Simulation summary

At the r2SCAN meta-GGA level, hcp Hf in P63/mmc (+1% (10-10) biaxial strain, out-of-plane dimension fixed) shows a density of states within about 0.2 eV of the Fermi level of 0.682 states/eV per atom, a mean Fermi velocity of 4.528 10⁵ m/s, a Drude plasma energy (mean over directions) of 4.205 eV, a resistivity times mean free path, ρλ (mean over directions) of 14.35 10⁻¹⁶ Ω m², an energy relative to the unstrained cell of 3.657 meV/atom and a mean in-plane stress, positive in tension of 2.467 GPa.
At the revTPSS level, cubic Co3Ni in Pm-3m shows a density of states within about 0.2 eV of the Fermi level of 1.007 states/eV per atom, a mean Fermi velocity of 3.109 10⁵ m/s, a spin polarisation near the Fermi level of -71.11 % and a largest spin moment on one atom of 1.687 μB.
According to revTPSS, rhombohedral Sc2GeTe in R3m has a density of states within about 0.2 eV of the Fermi level of 0.296 states/eV per atom and a mean Fermi velocity of 4.040 10⁵ m/s.
According to rev-vdW-DF2, tetragonal Rb2PdF5 in P4/mmm ((100) plane strained biaxially by -2.4%) (remark: doubtful: the average over energy may be far from the value at the Fermi level itself, and can even change the other way) has a density of states within about 0.2 eV of the Fermi level of 0.087 states/eV per atom.
At the SOGGA11 level, tetragonal MgTiZn in P4/nmm (lattice parameters set to MgHfZn values) shows a density of states within about 0.2 eV of the Fermi level of 0.827 states/eV per atom.
According to DFT (PBEsol), rhombohedral BaIrNiCu in R3m ((0001) plane strained biaxially by +0.8%) has a density of states within about 0.2 eV of the Fermi level of 0.742 states/eV per atom, an energy relative to the unstrained cell of 2.454 meV/atom and a mean in-plane stress, positive in tension of 2.369 GPa.
According to r2SCAN meta-GGA, trigonal MgTiCu2Ga2 in P-3m1 (lattice parameters set to MgScCu2Ga2 values) has a density of states within about 0.2 eV of the Fermi level of 0.328 states/eV per atom, a Drude plasma energy (mean over directions) of 4.548 eV, a Drude plasma energy (in the basal plane) of 4.474 eV, a Drude plasma energy (along c) of 4.692 eV, a resistivity times mean free path, ρλ (mean over directions) of 14.81 10⁻¹⁶ Ω m² and a resistivity times mean free path, ρλ (in the basal plane) of 14.80 10⁻¹⁶ Ω m².
At the HSE06+D3(BJ) level, trigonal Pt3Se4Te2 in P3m1 shows a density of states within about 0.2 eV of the Fermi level of 0.234 states/eV per atom.
At the DFT (PBEsol) level, trigonal CoCu2In2 in P3m1 (at p = 4 GPa) shows a density of states within about 0.2 eV of the Fermi level of 0.715 states/eV per atom.
At the r2SCAN meta-GGA level, Co3Zn in P4/mmm shows a density of states within about 0.2 eV of the Fermi level of 0.526 states/eV per atom, a mean Fermi velocity of 4.416 10⁵ m/s, a spin polarisation near the Fermi level of -53.14 % and a largest spin moment on one atom of 1.918 μB.
According to DFT-LDA, orthorhombic GeSe in Cmcm has a density of states within about 0.2 eV of the Fermi level of 0.125 states/eV per atom.
At the SOGGA level, Ti2Cr in Cmcm (-1.5% biaxial strain in the (001) plane) shows a density of states within about 0.2 eV of the Fermi level of 1.344 states/eV per atom, an energy relative to the unstrained cell of 3.549 meV/atom and a mean in-plane stress, positive in tension of -3.087 GPa.